Calculated properties

## tetragonal Ba4LaMg5 (#123), neutral antisite Ba on the La sublattice, 40-atom cell, from the pure elements
DFT (r2SCAN) results
formation energy E_f: 0.3 eV

## hexagonal Mg15Si (#187), neutral interstitial N atom, 48-atom cell, Si-rich
DFT-PBEsol results
formation energy E_f: -1.4 eV

## MgSnSi2O6, neutral Mg-on-Si antisite in a sheet, 30-atom cell, from the pure elements
SevenNet-0 (machine-learned potential) results
formation energy E_f: 3.5 eV

## monoclinic Pb3S5Zn2 (#12), neutral interstitial H atom, 30-atom cell, from the pure elements
PET-OMAD-S (machine-learned potential) results
formation energy E_f: 0.5 eV

## La2NiN2 (I4/mmm), neutral Ni vacancy, 25-atom cell, from the pure elements
hybrid DFT (HSE06) results
remark: doubtful: it includes the strain energy of another functional's geometry
formation energy E_f: 1.5 eV

## YScGa2N4 (P2/m), neutral N vacancy (next to 3 Ga, 1 Sc and 2 Y), 32-atom cell, from the pure elements
hybrid DFT (HSE06) results
remark: doubtful: it includes the strain energy of another functional's geometry
formation energy E_f: 2.8 eV

## Ca2Ag3Ga4Al (P-4m2), neutral Ag vacancy (8-fold site), 30-atom cell, from the pure elements
r²SCAN+rVV10 results
formation energy E_f: 1.3 eV

## Ag2GaAl6 (C2/m), neutral Ga-on-Al antisite (next to 4 Ag, 7 Al and 1 Ga), 27-atom cell, from the pure elements
DFT (LDA) results
remark: doubtful: it includes the strain energy of another functional's geometry
formation energy E_f: 0.0 eV

## Ca2Pt3CuAl4 (P-4m2), neutral Pt vacancy (4-fold site), 30-atom cell, from the pure elements
DFT (r2SCAN) results
formation energy E_f: 2.4 eV

## tetragonal BrClCs2F2 (#107), neutral Cs vacancy (site 2 of 2), 30-atom cell, from the pure elements
SevenNet-l3i5+D3(BJ) (machine-learned potential) results
formation energy E_f: 4.6 eV

## trigonal CoH6K2Mg (#147), neutral K vacancy, 30-atom cell, from the pure elements
PET-OMat-S (machine-learned potential) results
formation energy E_f: 0.2 eV

## hexagonal Cr3Mo4 (#191), neutral Mo vacancy (15-fold site), 28-atom cell, Cr-rich
DFT (r2SCAN) results
formation energy E_f: 4.2 eV

## rhombohedral CuRh2Sc4Zn (#166), neutral Sc vacancy (8-fold site), 32-atom cell, from the pure elements
BLYP results
remark: doubtful: it includes the strain energy of another functional's geometry
formation energy E_f: 1.7 eV

## monoclinic AgCu4Zn8 (#12), neutral antisite Ag on the Cu sublattice, 26-atom cell, from the pure elements
DFT-PBEsol results
formation energy E_f: 0.6 eV

## Nb2W3Mo2 (R-3m), neutral W vacancy (next to 6 Mo and 2 W), 28-atom cell, from the pure elements
SCAN+rVV10 results
remark: doubtful: it includes the strain energy of another functional's geometry
formation energy E_f: 5.1 eV

## monoclinic CrF5K2O (#15), neutral interstitial He atom, 36-atom cell, from the pure elements
DFT-PBEsol results
formation energy E_f: 0.3 eV

## trigonal CCuNb2S2 (#156), neutral antisite Cu on the Nb sublattice (3-fold site), 24-atom cell, from the pure elements
TM results
remark: doubtful: it includes the strain energy of another functional's geometry
formation energy E_f: 3.6 eV

## stannite-type CuInMn2Se4, neutral Mn vacancy, 32-atom cell, from the pure elements
N12 results
remark: doubtful: it includes the strain energy of another functional's geometry
formation energy E_f: 1.2 eV

## hexagonal SiSn3Zr5 (#193), neutral antisite Si on the Sn sublattice, 36-atom cell, from the pure elements
DFT (r2SCAN) results
formation energy E_f: 0.0 eV

## Zn6S2Se3Te (P-4m2), neutral Se vacancy (site 2 of 2), 24-atom cell, from the pure elements
MS-B86bl results
remark: doubtful: it includes the strain energy of another functional's geometry
formation energy E_f: 3.3 eV

## cubic ordered Mg0.25Zn0.75Se (#215), neutral Se vacancy, 32-atom cell, from the pure elements
TM results
remark: doubtful: it includes the strain energy of another functional's geometry
formation energy E_f: 3.7 eV

## monoclinic ordered Sc0.25In0.375Ga0.375N (#8), neutral antisite In on the Ga sublattice (site 2 of 3), 32-atom cell, from the pure elements
DFT-PBEsol results
formation energy E_f: 1.0 eV

## tetragonal GeLaRu2Si (#107), neutral La vacancy, 25-atom cell, from the pure elements
DFT-PBEsol results
formation energy E_f: 5.1 eV

## rhombohedral BiFe2O6Sn (#146), neutral Fe vacancy (3-fold site), 40-atom cell, from the pure elements
hybrid DFT (HSE06) results
remark: not the ground state; doubtful: it includes the strain energy of another functional's geometry
formation energy E_f: 1.9 eV

## triclinic S2Sb6Se2Te5 (#2), neutral antisite Se on the Sb sublattice (next to 1 S), 30-atom cell, from the pure elements
rVV10 results
formation energy E_f: 1.0 eV

## tetragonal Ge3SiSn2 (#119), neutral Ge vacancy (next to 4 Sn), 30-atom cell, from the pure elements
PET-MAD-S 1.6 (machine-learned potential) results
formation energy E_f: 1.3 eV

## orthorhombic C3V4 (#65), neutral interstitial C, 28-atom cell, C-rich
TM results
remark: doubtful: it includes the strain energy of another functional's geometry
formation energy E_f: -0.9 eV

## Cd4Zn4S5Te3 (P3m1), neutral Te vacancy (next to 4 Zn), 48-atom cell, from the pure elements
DFT (r2SCAN) results
formation energy E_f: 3.5 eV

## trigonal AlAs2Ti6 (#157), neutral antisite Al on the As sublattice, 27-atom cell, from the pure elements
PET-OMAD-S (machine-learned potential) results
formation energy E_f: 2.3 eV

## tetragonal InMg2Rh4Ti (#123), neutral In vacancy, 32-atom cell, from the pure elements
r²SCAN+D3(BJ) results
formation energy E_f: 4.2 eV

## Hf2TaSe6, neutral Se vacancy in a sheet, 36-atom cell, from the pure elements
DFT-PBEsol results
formation energy E_f: 2.5 eV

## orthorhombic ordered Si0.5Ge0.25Sn0.25 (#25), neutral antisite Sn on the Si sublattice (site 2 of 4), 32-atom cell, from the pure elements
vdW-DF3-opt2 results
remark: doubtful: it includes the strain energy of another functional's geometry
formation energy E_f: 0.3 eV